Calculated properties

tetragonal HfGeSi₂O₈ [I-4m2]
functional: GGA-PBE
hole mass (harmonic mean over directions): 2.113 m_e